Simulation summary

Calculations on a complex of a vacancy and hydrogen in an interstitial position (V(C)–H(i)) in carbon (No. 227) with HSE06 (remark: v_C–H_i(-3) may not be converged) yield a binding energy (energy cost of separating the pair) for Fermi level at the conduction band minimum of 5.03 eV.

With PBE0, we obtain for a complex of an aluminum atom occupying a gallium lattice site and an oxygen-site vacancy (Al(Ga)–V(O)) in β-gallium sesquioxide (No. 12) (remark: Al_Ga–v_O(+2) has rearranged away from the named sites) a binding energy (energy cost of separating the pair) for (Al(Ga)–V(O))^{2+} from Al(Ga)^{0} + V(O)^{2+} of 0.04 eV.

With HSE06, we obtain for Ca on Hf's site next to Sr on Hf's site in monoclinic HfO2 (P21/c) a binding energy (energy cost of separating the pair) for (Ca(Hf)–Sr(Hf))^{4-} from Ca(Hf)^{2-} + Sr(Hf)^{2-} of -0.78 eV.

Calculations on a complex of a nitrogen atom occupying an oxygen lattice site and an aluminum-site vacancy (N(O)–V(Al)) in alpha-aluminum(III) oxide (No. 167) with HSE06 (remark: N_O–v_Al can rearrange into a lower defect; v_Al can rearrange into a lower defect) yield a binding energy (energy cost of separating the pair) for Fermi level in the middle of the gap of -0.92 eV and a binding energy (energy cost of separating the pair) for neutral pair from neutral constituents of 3.69 eV.

With HSE06, we obtain for a complex of a copper atom occupying a gallium lattice site and antisite gallium on the arsenic sublattice (Cu(Ga)–Ga(As)) in gallium monoarsenide (remark: Cu_Ga–Ga_As(+2) can rearrange into a lower defect; Cu_Ga–Ga_As can rearrange into a lower defect) a binding energy (energy cost of separating the pair) for Fermi level at the valence band maximum of 2.27 eV.

Calculations on N on O's site next to interstitial H in cubic Y2O3 (Ia-3) with HSE06 (remark: the host may rearrange around N_O–H_i(+5); N_O–H_i(+5) may not be converged) yield a binding energy (energy cost of separating the pair) for Fermi level at the host's own trapped hole's level of -1.09 eV.

Calculations on a complex of a strontium atom occupying a lanthanum lattice site and an yttrium atom occupying a lanthanum lattice site (Sr(La)–Y(La)) in hexagonal lanthanum sesquioxide with PBE0 yield a binding energy (energy cost of separating the pair) for (Sr(La)–Y(La))^{0} from Sr(La)^{0} + Y(La)^{0} of 0.17 eV and a binding energy (energy cost of separating the pair) for (Sr(La)–Y(La))^{-} from Sr(La)^{-} + Y(La)^{0} of 0.01 eV.

Calculations on Al on Si's site next to N on O's site in Si2N2O (Cmc21) with PBE0 yield a binding energy (energy cost of separating the pair) for (Al(Si)–N(O))^{0} from Al(Si)^{0} + N(O)^{0} of 0.41 eV, a binding energy (energy cost of separating the pair) for (Al(Si)–N(O))^{-} from Al(Si)^{-} + N(O)^{0} of -0.29 eV and a binding energy (energy cost of separating the pair) for (Al(Si)–N(O))^{2-} from Al(Si)^{-} + N(O)^{-} of -1.71 eV.

With HSE06, we obtain for a complex of a carbon atom occupying a nitrogen lattice site and a hafnium atom occupying an aluminum lattice site (C(N)–Hf(Al)) in aluminium nitride a binding energy (energy cost of separating the pair) for Fermi level in the middle of the gap of 0.96 eV, a binding energy (energy cost of separating the pair) for Fermi level at the conduction band minimum of 0.16 eV and a binding energy (energy cost of separating the pair) for neutral pair from neutral constituents of 4.21 eV.

With PBE0, we obtain for a complex of a gallium atom occupying a magnesium lattice site and a gallium atom occupying a magnesium lattice site (Ga(Mg)–Ga(Mg)) in magnesium monoxide a binding energy (energy cost of separating the pair) for (Ga(Mg)–Ga(Mg))^{2+} from Ga(Mg)^{+} + Ga(Mg)^{+} of -0.43 eV, a binding energy (energy cost of separating the pair) for (Ga(Mg)–Ga(Mg))^{0} from Ga(Mg)^{-} + Ga(Mg)^{+} of 0.42 eV and a binding energy (energy cost of separating the pair) for (Ga(Mg)–Ga(Mg))^{2-} from Ga(Mg)^{-} + Ga(Mg)^{-} of -0.12 eV.

Calculations on a complex of a zinc-site vacancy and a zinc-site vacancy (V(Zn)–V(Zn)) in zinc monoxide with r2SCAN (remark: the host may rearrange around v_Zn–v_Zn(0)) yield a binding energy (energy cost of separating the pair) for (V(Zn)–V(Zn))^{0} from V(Zn)^{0} + V(Zn)^{0} of 0.14 eV.

With PBE0, we obtain for a complex of a nitrogen atom occupying an oxygen lattice site and hydrogen in an interstitial position (N(O)–H(i)) in baddeleyite (zirconium(IV) oxide) (remark: N_O–H_i(+6) may not be converged) a binding energy (energy cost of separating the pair) for (N(O)–H(i))^{6+} from N(O)^{5+} + H(i)^{+} of -0.58 eV.

With PBE0, we obtain for a complex of a silicon atom occupying a gallium lattice site and a tin atom occupying a gallium lattice site (Si(Ga)–Sn(Ga)) in indium gallium zinc oxide (No. 10) (modeled as an ordered alloy) a binding energy (energy cost of separating the pair) for (Si(Ga)–Sn(Ga))^{2+} from Si(Ga)^{+} + Sn(Ga)^{+} of -0.32 eV.

Calculations on a complex of a boron atom occupying a silicon lattice site and a nitrogen atom occupying an oxygen lattice site (B(Si)–N(O)) in hafnium(IV) silicate (No. 141) with PBE0 (remark: B_Si–N_O(+1) has rearranged away from the named sites) yield a binding energy (energy cost of separating the pair) for (B(Si)–N(O))^{+} from B(Si)^{0} + N(O)^{+} of 2.98 eV.

Calculations on a complex of a hafnium atom occupying a silicon lattice site and oxygen in an interstitial position (Hf(Si)–O(i)) in β-trisilicon tetranitride with r2SCAN (remark: the host may rearrange around O_i(-2)) yield a binding energy (energy cost of separating the pair) for (Hf(Si)–O(i))^{2-} from Hf(Si)^{0} + O(i)^{2-} of 1.31 eV.

With r2SCAN, we obtain for Fe on Ga's site next to P on N's site in wurtzite GaN (P63mc) a binding energy (energy cost of separating the pair) for (Fe(Ga)–P(N))^{+} from Fe(Ga)^{0} + P(N)^{+} of 1.02 eV, a binding energy (energy cost of separating the pair) for (Fe(Ga)–P(N))^{0} from Fe(Ga)^{0} + P(N)^{0} of 0.19 eV and a binding energy (energy cost of separating the pair) for (Fe(Ga)–P(N))^{-} from Fe(Ga)^{-} + P(N)^{0} of 0.41 eV.

With r2SCAN, we obtain for a complex of a tungsten atom occupying an indium lattice site and a zirconium atom occupying an indium lattice site (W(In)–Zr(In)) in c-diindium trioxide a binding energy (energy cost of separating the pair) for (W(In)–Zr(In))^{4+} from W(In)^{3+} + Zr(In)^{+} of -0.90 eV.

With PBE0, we obtain for Al on Hf's site next to Sr on Hf's site in HfZrO4 (Pc) (an ordered alloy) (remark: the host may rearrange around Al_Hf–Sr_Hf(0)) a binding energy (energy cost of separating the pair) for (Al(Hf)–Sr(Hf))^{0} from Al(Hf)^{0} + Sr(Hf)^{0} of 1.22 eV.

With r2SCAN, we obtain for a complex of a substitutional arsenic impurity and a substitutional antimony impurity (As(Ge)–Sb(Ge)) in germanium a binding energy (energy cost of separating the pair) for (As(Ge)–Sb(Ge))^{2+} from As(Ge)^{+} + Sb(Ge)^{+} of -0.40 eV.

With r2SCAN, we obtain for a complex of an aluminum atom occupying a silicon lattice site and a scandium atom occupying a silicon lattice site (Al(Si)–Sc(Si)) in 4H-carborundum a binding energy (energy cost of separating the pair) for (Al(Si)–Sc(Si))^{-} from Al(Si)^{-} + Sc(Si)^{0} of 0.15 eV and a binding energy (energy cost of separating the pair) for (Al(Si)–Sc(Si))^{2-} from Al(Si)^{-} + Sc(Si)^{-} of -0.45 eV.

With PBE0, we obtain for a complex of a sodium atom occupying a calcium lattice site and a calcium-site vacancy (Na(Ca)–V(Ca)) in alpha-calcium difluoride (remark: the host may rearrange around Na_Ca–v_Ca(-1); the host may rearrange around v_Ca(0)) a binding energy (energy cost of separating the pair) for (Na(Ca)–V(Ca))^{-} from Na(Ca)^{-} + V(Ca)^{0} of 0.76 eV.

Calculations on a complex of a beryllium atom occupying a boron lattice site and a magnesium atom occupying a boron lattice site (Be(B)–Mg(B)) in h-boron nitride with HSE06 (remark: Be_B–Mg_B(0) has rearranged away from the named sites) yield a binding energy (energy cost of separating the pair) for neutral pair from neutral constituents of 1.71 eV.

Calculations on Zr on Si's site next to a vacancy of Si in α-quartz SiO2 (P3221) with HSE06 (remark: Zr_Si–v_Si can rearrange into a lower defect) yield a binding energy (energy cost of separating the pair) for Fermi level in the middle of the gap of 3.82 eV and a binding energy (energy cost of separating the pair) for neutral pair from neutral constituents of 2.50 eV.

Calculations on a complex of a tungsten-site vacancy and a tungsten-site vacancy (V(W)–V(W)) in 2H-tungsten(IV) sulfide with HSE06 yield a binding energy (energy cost of separating the pair) for Fermi level at the valence band maximum of 2.57 eV and a binding energy (energy cost of separating the pair) for neutral pair from neutral constituents of 2.57 eV.

With HSE06, we obtain for a complex of carbon in an interstitial position and oxygen in an interstitial position (C(i)–O(i)) in elemental silicon a binding energy (energy cost of separating the pair) for (C(i)–O(i))^{+} from C(i)^{+} + O(i)^{0} of 1.61 eV and a binding energy (energy cost of separating the pair) for (C(i)–O(i))^{0} from C(i)^{0} + O(i)^{0} of 1.55 eV.